Computed values

Compound  Space group  Case  Theory  Remark  Result
ordered Sc$_3$In$_{0.5}$Ga$_{0.5}$  P4/mmm  neutral vacant Ga site (Va$_{Ga}$), 32-atom supercell  r²SCAN+SOC  doubtful: the average over energy may be far from the value at the Fermi level itself, and can even change the other way  D(E) averaged from about 0.4 eV below to about 0.4 eV above E$_F$ 1.414 states/eV per atom
Ta4ZnC2P  P-6m2  -  PBEsol  -  D(E) averaged from about 0.4 eV below to about 0.4 eV above E$_F$ 0.311 states/eV per atom
TaPd3  Pmmn  (100) surface, 9.1 Å film  HSE06  -  computed band gap E$_g$ 0.0 eV
(100)-oriented Au$_2$Pd$_6$Pt surface  C2/m  8.3-Å-thick slab  PBEsol  -  surface energy σ 1.8 J/m²
(010)-oriented IrWO$_4$ surface  Cmmm  6.7-Å-thick slab  PBEsol  -  E$_{vac}$ − E$_F$ 5.6 eV
AlSc$_5$Mg$_4$  P4/mmm  Cd-for-Mg substitution (Cd$_{Mg}$) (14-fold site), on 1 of 16 sublattice sites  MS-B86bl  doubtful: it includes the strain energy of another functional's geometry  substitution energy -0.7 eV
AgSnCl3  R-3  -  HSE06  -  formation enthalpy -0.8 eV per atom
ScZrRuGa  P4mm  Ti substituting for Sc, 1 in 8  r²SCAN+SOC  -  D(E) averaged from about 0.4 eV below to about 0.4 eV above E$_F$ 0.407 states/eV per atom
Ru$_3$ZrBa$_4$O$_{12}$  R-3m  -  r2SCAN  -  D(E) averaged from about 0.4 eV below to about 0.4 eV above E$_F$ 0.304 states/eV per atom; DOS spin polarization near E$_F$ -58.19 %; largest single-site spin moment (m$_{max}$) 1.021 μB
Ta2MoAlN2  P21/m  neutral Mo vacancy, 24-atom cell, from the pure elements  PET-OMat-S (machine-learned potential)  -  formation energy E$_f$ 2.0 eV
(11-20)-oriented Cu$_2$NiCo surface  R-3m  4.9-Å-thick slab  r2SCAN  doubtful: it includes the strain energy of another functional's geometry  surface energy σ 2.2 J/m²
Ba4MgIn  P4/mmm  -  r²SCAN+SOC  -  D(E) averaged from about 0.4 eV below to about 0.4 eV above E$_F$ 0.968 states/eV per atom
Mo$_3$W$_2$S$_6$Se$_4$  Cm  -  MACE-MPA-0+D3(BJ) (machine-learned potential)  without LO-TO splitting  highest phonon wavenumber at q = 0 (without LO–TO splitting) 436 cm^-1
BiSbSeTe$_2$  P2/m  -  PET-OMAD-S+D3(BJ) (machine-learned potential)  -  formation enthalpy -0.2 eV per atom
Sn$_3$Rh$_4$As  Pm  Ni-for-Rh substitution (Ni$_{Rh}$) (next to 1 As, 2 Rh and 5 Sn), on 1 of 16 sublattice sites  PBEsol  -  D(E) averaged from about 0.4 eV below to about 0.4 eV above E$_F$ 0.433 states/eV per atom
BiInRb$_2$BrCl$_5$  P1  -  HSE06  -  mean nearest-neighbour (NN) separation for bromine 2.899 angstrom